{"compound": "IrK2La2O7", "space_group": "R-3c", "method": "r2SCAN", "n(Ir 5d) per atom summed over filled states": 6.0, "band center ε_5d − E_VBM of occupied Ir states [eV]": -4.89, "n(O 2p) per atom summed over filled states": 4.8, "band center ε_2p − E_VBM of occupied O states [eV]": -2.20}
{"compound": "NiRh2V", "space_group": "P4/mmm", "method": "r2SCAN", "n(V 3d) per atom summed over filled states": 3.8, "centre of gravity of the occupied V 3d states with respect to the Fermi energy [eV]": -2.70, "n(Ni 3d) per atom summed over filled states": 8.7, "centre of gravity of the occupied Ni 3d states with respect to the Fermi energy [eV]": -2.23, "n(Rh 4d) per atom summed over filled states": 8.3, "centre of gravity of the occupied Rh 4d states with respect to the Fermi energy [eV]": -3.31}
{"compound": "RhPdAgIn", "space_group": "F-43m", "method": "r2SCAN", "n(In 5s) per atom summed over filled states": 1.2, "centre of gravity of the occupied In 5s states with respect to the Fermi energy [eV]": -6.13, "n(In 5p) per atom summed over filled states": 2.1, "centre of gravity of the occupied In 5p states with respect to the Fermi energy [eV]": -3.48}
{"compound": "Co4GaV3", "space_group": "P4/mmm", "method": "r2SCAN", "n(V 3d) per atom summed over filled states": 3.9, "centre of gravity of the occupied V 3d states with respect to the Fermi energy [eV]": -2.11, "n(Co 3d) per atom summed over filled states": 7.8, "centre of gravity of the occupied Co 3d states with respect to the Fermi energy [eV]": -2.43, "n(Ga 4s) per atom summed over filled states": 1.2, "centre of gravity of the occupied Ga 4s states with respect to the Fermi energy [eV]": -7.85}
{"compound": "Ca2Mg(BO3)2", "space_group": "C2/m", "method": "r2SCAN", "n(B 2p) per atom summed over filled states": 1.1, "band center ε_2p − E_VBM of occupied B states [eV]": -4.55, "n(O 2p) per atom summed over filled states": 5.2, "band center ε_2p − E_VBM of occupied O states [eV]": -2.77}
{"compound": "BaCaO9P2V", "space_group": "P21/c", "method": "r2SCAN+U", "n(Ba 5p) per atom summed over filled states": 6.0, "band center ε_5p − E_VBM of occupied Ba states [eV]": -11.39, "n(V 3d) per atom summed over filled states": 3.0, "band center ε_3d − E_VBM of occupied V states [eV]": -3.29, "n(P 3p) per atom summed over filled states": 1.0, "band center ε_3p − E_VBM of occupied P states [eV]": -6.04}
{"compound": "Ni2S", "space_group": "Cmc21", "method": "r2SCAN", "n(Ni 3d) per atom summed over filled states": 8.9, "centre of gravity of the occupied Ni 3d states with respect to the Fermi energy [eV]": -2.18, "n(S 3p) per atom summed over filled states": 4.6, "centre of gravity of the occupied S 3p states with respect to the Fermi energy [eV]": -6.61}
{"compound": "C22H14N2", "space_group": "P-1", "method": "r2SCAN+rVV10", "n(C 2p) per atom summed over filled states": 2.8, "band center ε_2p − E_VBM of occupied C states [eV]": -4.55, "n(H 1s) per atom summed over filled states": 0.7, "band center ε_1s − E_VBM of occupied H states [eV]": -6.11, "n(N 2p) per atom summed over filled states": 3.6, "band center ε_2p − E_VBM of occupied N states [eV]": -3.53}
{"compound": "MgNi15Ge4", "space_group": "P4/mmm", "method": "r2SCAN", "n(Ni 3d) per atom summed over filled states": 8.9, "centre of gravity of the occupied Ni 3d states with respect to the Fermi energy [eV]": -2.00, "n(Ge 4s) per atom summed over filled states": 1.5, "centre of gravity of the occupied Ge 4s states with respect to the Fermi energy [eV]": -9.78, "n(Ge 4p) per atom summed over filled states": 3.1, "centre of gravity of the occupied Ge 4p states with respect to the Fermi energy [eV]": -4.97}
{"compound": "BaMnSrTe3", "space_group": "Pnma", "method": "r2SCAN+rVV10", "n(Te 5p) per atom summed over filled states": 5.3, "band center ε_5p − E_VBM of occupied Te states [eV]": -1.83}
{"compound": "Al2Pd4ScY", "space_group": "P-6m2", "method": "r2SCAN", "n(Y 4d) per atom summed over filled states": 1.9, "centre of gravity of the occupied Y 4d states with respect to the Fermi energy [eV]": -2.49, "n(Sc 3d) per atom summed over filled states": 1.7, "centre of gravity of the occupied Sc 3d states with respect to the Fermi energy [eV]": -2.28, "n(Pd 4d) per atom summed over filled states": 9.3, "centre of gravity of the occupied Pd 4d states with respect to the Fermi energy [eV]": -3.58}
{"compound": "CuHf4NiP2", "space_group": "Pm", "method": "r2SCAN", "n(P 3p) per atom summed over filled states": 3.8, "centre of gravity of the occupied P 3p states with respect to the Fermi energy [eV]": -4.64}